Calculated properties

Q: What does HSE give for the (010) facet of Ca₂ZnNAs (No. 11) (3.8 Å thick)?
A: The surface energy γ is 0.86 J/m^2.

Q: What does r²SCAN give for a neutral Y vacancy in CaY2Ag6 (P6/mmm) (27-atom cell, from the pure elements)?
A: The E_f is 2.37 eV.

Task: estimate the r²SCAN+SOC result for the (010) surface of Sc3SbSe2 (C2/c) (11.7 Å film).
Answer: mean density of states in a window of roughly ±0.2 eV centred on EF 0.634 states/eV per atom

Task: estimate the OFR2 result for V₃Pt₄Ni (No. 47).
Answer: mean density of states in a window of roughly ±0.4 eV centred on EF 1.007 states/eV per atom

Q: What does AM05 give for the point defect Sbᵢ× in Zr₁₀CrSb₄As (No. 5) (32-atom supercell, elemental reference states) (remark: doubtful: it includes the strain energy of another functional's geometry)?
A: The E_f is 1.47 eV.

Q: What does GGA-PBEsol give for La₈AgGa₂ (No. 12)?
A: The enthalpy of formation is -0.25 eV atom⁻¹.

Task: estimate the r²SCAN+rVV10 result for ordered Hf₀.₂₅Zr₀.₇₅IrNi (No. 8).
Answer: mean density of states in a window of roughly ±0.4 eV centred on EF 0.705 states/eV per atom and E_mix (ref. HfIrNi and ZrIrNi, both Cmcm) 0.502 meV/atom

Task: estimate the GGA-PBEsol result for the (100) facet of Pd₆CuZn₂ (No. 69) (8.0 Å thick).
Answer: electron work function 5.03 eV

Q: What does r²SCAN+rVV10 give for a neutral Sr vacancy (site 2 of 2) in Sr3GeSe4 (Pmn21) (32-atom cell, from the pure elements) (remark: doubtful: it includes the strain energy of another functional's geometry)?
A: The E_f is 6.11 eV.

Task: estimate the WC result for the point defect Bi_{Sb} (4-fold site) in BaPdZnSb₂ (No. 67) (1 of 12 replaced).
Answer: mean density of states in a window of roughly ±0.4 eV centred on EF 0.293 states/eV per atom

Task: estimate the HISS result for the (0001) surface of Ag3Te (P63/mmc) (4.7 Å film) (remark: doubtful: it includes the strain energy of another functional's geometry).
Answer: surface energy γ 0.54 J/m^2

Task: estimate the rSCAN result for Na₃InP₂ (No. 14) (remark: doubtful: it includes the strain energy of another functional's geometry).
Answer: enthalpy of formation -0.52 eV atom⁻¹

Q: What does GGA-PBEsol give for TaIrO₄ (No. 12)?
A: The Voigt–Reuss–Hill shear modulus is 55.95 GPa, the Young's modulus E in the Hill approximation is 153.8 GPa, the isotropic Poisson ratio (VRH) is 0.374, the longitudinal sound speed in the polycrystalline material is 5.487 km/s and the polycrystalline shear wave velocity is 2.460 km/s.

Task: estimate the HSE result for a (101̄0)-oriented film of platinum (Pt) (about 10 Å thick, with iridium in place of the outermost platinum).
Answer: calculated band-gap energy 0.00 eV

Q: What does HSE give for Ca₉Ag₁₈CdGa₁₇ (No. 107)?
A: The mean density of states in a window of roughly ±0.4 eV centred on EF is 0.419 states/eV per atom.

Q: What does r²SCAN+D3(BJ) give for a free-standing 2D crystal of CaS₂O₆?
A: The valence band maximum below the vacuum level is 8.56 eV.

Task: estimate the PET-OMat-S (machine-learned potential) result for SrBa₂NSb (No. 123).
Answer: elastic stiffness coefficient c44 30.14 GPa, isotropic Poisson ratio (VRH) 0.211, longitudinal sound speed in the polycrystalline material 3.939 km/s, polycrystalline shear wave velocity 2.384 km/s and Debye temperature from elastic wave velocities 245.9 K

Task: estimate the GGA-PBEsol result for a neutral Cu vacancy in AuCu4 (C2/m) (30-atom cell) (remark: doubtful: it relaxed to a cell whose proportions differ from the given one's by over 8%).
Answer: mean density of states in a window of roughly ±0.4 eV centred on EF 0.298 states/eV per atom

Q: What does HSE give for the point defect Hf_{Zr} in Zr₂PdAl (No. 123) (1 of 16 replaced)?
A: The mean density of states in a window of roughly ±0.4 eV centred on EF is 0.601 states/eV per atom.

Q: What does HSE give for Sn2Ge3SeTe4 (Cm)?
A: The calculated widest DOS gap near the Fermi level EF is 0.542 eV and the calculated energy gap between occupied and unoccupied states is 0.542 eV.

Task: estimate the r²SCAN+SOC result for Sc3Au2Al2Zn2 (Cm).
Answer: average volume per atom 17.9 Å3/atom

Q: What does DFT-LDA give for the (001) facet of HfFeGe (No. 139) (19.7 Å thick)?
A: The calculated band-gap energy is 0.00 eV.

Task: estimate the HSE result for the point defect Clᵢ× in Sn₂F₃Cl (No. 198) (cell size N_atoms = 24).
Answer: largest displacement of a host atom 0.582 Å

Q: What does HISS give for ordered In₀.₅Ga₀.₅S (No. 11)?
A: The calculated band-gap energy is 1.68 eV.